Computed values

Calculations on TiNb8 (space group I4/mmm) with DFT-r2SCAN (remark: metallic, and in good metals electrons carry most of the heat) yield a bulk over shear modulus of 6.21, a longitudinal sound speed of 4.99 km/s, a transverse sound speed of 1.82 km/s, a mean sound speed of 2.06 km/s, a Debye temperature of 235 K and a minimum lattice thermal conductivity of 0.70 W/(m K).
With DFT-r2SCAN, we obtain for CoMnRuSn (space group F-43m) (remark: metallic, and in good metals electrons carry most of the heat) a bulk over shear modulus of 2.01, a longitudinal sound speed of 5.40 km/s, a transverse sound speed of 2.95 km/s, a mean sound speed of 3.29 km/s, a Debye temperature of 402 K and a minimum lattice thermal conductivity of 1.1 W/(m K).
With DFT-r2SCAN, we obtain for InS8Ti4 (space group R-3m) (remark: metallic, and in good metals electrons carry most of the heat) a bulk over shear modulus of 1.05, a longitudinal sound speed of 4.61 km/s, a transverse sound speed of 2.98 km/s, a mean sound speed of 3.27 km/s, a Debye temperature of 351 K and a minimum lattice thermal conductivity of 0.76 W/(m K).
Calculations on As4BaSr (space group Pm) with r²SCAN+rVV10 (remark: metallic, and in good metals electrons carry most of the heat) yield a bulk over shear modulus of 2.12, a longitudinal sound speed of 3.74 km/s, a transverse sound speed of 2.02 km/s, a mean sound speed of 2.25 km/s, a Debye temperature of 223 K and a minimum lattice thermal conductivity of 0.48 W/(m K).
With DFT-r2SCAN, we obtain for NbPd2Pt2 (space group C2/m) (remark: metallic, and in good metals electrons carry most of the heat) a bulk over shear modulus of 2.77, a longitudinal sound speed of 4.82 km/s, a transverse sound speed of 2.38 km/s, a mean sound speed of 2.67 km/s, a Debye temperature of 319 K and a minimum lattice thermal conductivity of 0.86 W/(m K).
Calculations on GeNV2 (space group P63/mmc) with DFT-r2SCAN (remark: metallic, and in good metals electrons carry most of the heat) yield a bulk over shear modulus of 1.90, a longitudinal sound speed of 6.44 km/s, a transverse sound speed of 3.58 km/s, a mean sound speed of 3.99 km/s, a Debye temperature of 520 K and a minimum lattice thermal conductivity of 1.5 W/(m K).
With DFT-r2SCAN, we obtain for Ba8Bi4O17 (space group P1) a bulk over shear modulus of 2.42, a longitudinal sound speed of 4.20 km/s, a transverse sound speed of 2.17 km/s, a mean sound speed of 2.43 km/s, a Debye temperature of 274 K and a minimum lattice thermal conductivity of 0.68 W/(m K).
Calculations on Mg2GeS4 (space group Pnma) with DFT-r2SCAN yield a bulk over shear modulus of 1.81, a longitudinal sound speed of 5.92 km/s, a transverse sound speed of 3.34 km/s, a mean sound speed of 3.72 km/s, a Debye temperature of 404 K and a minimum lattice thermal conductivity of 0.93 W/(m K).
Calculations on La4Bi3N2 (space group C2/m) with r²SCAN+rVV10 (remark: metallic, and in good metals electrons carry most of the heat) yield a bulk over shear modulus of 1.77, a longitudinal sound speed of 2.78 km/s, a transverse sound speed of 1.58 km/s, a mean sound speed of 1.75 km/s, a Debye temperature of 167 K and a minimum lattice thermal conductivity of 0.34 W/(m K).
Calculations on FeOF (iron oxyfluoride) (space group P42/m) with r²SCAN+U yield a bulk over shear modulus of 2.20, a longitudinal sound speed of 7.15 km/s, a transverse sound speed of 3.80 km/s, a mean sound speed of 4.25 km/s, a Debye temperature of 570 K and a minimum lattice thermal conductivity of 1.7 W/(m K).
Calculations on Al2CaPtSi (space group I4mm) with DFT-r2SCAN (remark: metallic, and in good metals electrons carry most of the heat) yield a bulk over shear modulus of 1.85, a longitudinal sound speed of 5.51 km/s, a transverse sound speed of 3.09 km/s, a mean sound speed of 3.44 km/s, a Debye temperature of 387 K and a minimum lattice thermal conductivity of 0.93 W/(m K).
With DFT-r2SCAN, we obtain for Au3Cu12Pt (space group P4/mmm) (remark: metallic, and in good metals electrons carry most of the heat) a bulk over shear modulus of 2.83, a longitudinal sound speed of 4.46 km/s, a transverse sound speed of 2.18 km/s, a mean sound speed of 2.45 km/s, a Debye temperature of 311 K and a minimum lattice thermal conductivity of 0.89 W/(m K).